Computed values

Compound, Symmetry, Case, Theory, Result
Sn₃Sb₂, Pn3̄m, +1% biaxial strain in the (001) plane, PET-OMat-S (machine-learned potential), "energy relative to the unstrained cell 0.714 meV/atom; mean in-plane stress, positive in tension 0.241 GPa"
Mg₂ZnO₃, P3̄m1, -0.5% uniaxial strain along [0001], DFT (PBEsol), "energy relative to the unstrained cell 0.247 meV/atom; uniaxial stress, positive in tension -1.449 GPa"